First-principles data

compound	system	method	remark	result
one Ca atom on a substrate-free 1T-SnS₂ single layer with an isolated S vacancy in the upper atomic plane of S	adatom site after deposition from below	r2SCAN+rVV10	this method missed its lab check	height relative to the layer mid-plane (negative below) -3.18 angstrom
the aqueous cleavage of the Ge-Si bond of GeH2(SiH3)-SiH3 (a cluster model of SiGe) by OH⁻	no further explicit waters, etchant at 1 mol/L, direct path with no adduct	ωB97M-V/SMD//B3LYP-D4	this method missed its lab check; with so few waters the barrier may be far off; ωB97M-V's barriers for Ge and SiGe are far above those from measured etch rates	Gibbs free energy barrier at 25 °C (largest rise from the reactants or any preceding minimum) 77.8 kJ/mol; per-bond log10 TST rate (rate in s⁻¹) for 1 M etchant at T = 25 °C -0.8; decimal logarithm of the second-order Eyring rate coefficient per bond in dm³ mol⁻¹ s⁻¹ at 25 °C and infinite dilution -0.8
the aqueous oxidation of the Si-Si bond of Si(SiH3)(OH)2-SiH3 (a cluster model of silicon) by H2O2	2 further explicit waters, etchant at 1 mol/L, multistep oxidation	ωB97M-V/SMD//B3LYP-D4	this method missed its lab check	electronic energy of the exit-channel complex relative to the separated-reactant asymptote -588.2 kJ/mol
monoclinic HfO₂(001) film with Ti₃AlC(001) top and bottom electrodes	Al atom (bonded to 1 O at 1.87 Å and 7 Ti at 2.74 to 3.10 Å; 3.2 Å from the defect's centre; in the electrode's outer plane) at La on Ti's site (0.5 Å outside the electrode's outer plane) in a stack	PBEsol ΔSCF on r2SCAN geometries	atoms' shifts narrowly missed their lab check; one small model of the interface; atoms move off their sites; the stack's own moments are left out	Fermi-level-referenced Al 2p binding energy (calibrated with one measured line) 72.72 eV